crystal & symmetry & functional & cell volume per atom [Å3/atom] \\
\hline
Ir$_{2}$Si$_{3}$ & #14 & r2SCAN & 16.0 \\
ordered AlGe$_{0.75}$Si$_{0.25}$Se & #6 & r2SCAN+rVV10 & 24.0 \\
NiP$_{2}$Se$_{7}$ & #15 & r2SCAN+rVV10 & 30.1 \\
LaRhS$_{3}$ & #62 & r2SCAN & 19.6 \\
KCo(CO3)2 & R-3 & r2SCAN+U & 11.5 \\
HfZnSi$_{2}$ & #10 & r2SCAN & 15.7 \\
Y$_{2}$Cu$_{2}$MgS$_{5}$ & #14 & r2SCAN+rVV10 & 18.8 \\
Fe$_{2}$RuPdP$_{4}$ & #194 & r2SCAN+rVV10 & 13.2 \\